We ran rev-vdW-DF2 on an ordered monolayer of the thiol C8H18S (R-SH → RS* + H*, R = octyl, H* on a surface anion) on bare monoclinic HfO2(001) (2.53 molecules per nm², 2 per cell) (remark: this kind of calculation missed its lab check; such changes were mostly too negative; includes a rearrangement of the surface) and found that its work function shift ΔΦ on coating (vacuum-level step, excluding band bending) is -0.57 eV. We ran r2SCAN+rVV10 on one CH4 molecule in normal-density amorphous SiO$_2$ generated by bond switching (at one cell's lowest site, centred 3.34 Å from the nearest atom of the undisturbed glass, closest contact H to O 2.93 Å, at rest) (remark: the glass is a bond-switching model) and found that its 7th highest harmonic vibrational wavenumber of the guest in the rigid glass is 1310 1/cm, its 8th highest harmonic vibrational wavenumber of the guest in the rigid glass is 1310 1/cm, its 9th highest harmonic vibrational wavenumber of the guest in the rigid glass is 1300 1/cm and its 10th highest harmonic vibrational wavenumber of the guest in the rigid glass is 140 1/cm.